First-principles data

Compound & Case & Theory & Remark & e²qQ/h (⁹¹Zr) [MHz] \\
\hline
baddeleyite (ZrO2) & Nb_Zr-Si_Zr pair, charge 0, spin 1/2, about C1 symmetry, nucleus: Zr with 7 O at 2.03 to 2.36 Å, 3.5 Å from the atom with the most spin & PBEsol on HSE06 geometries & not checked against measurements & -50.5 \\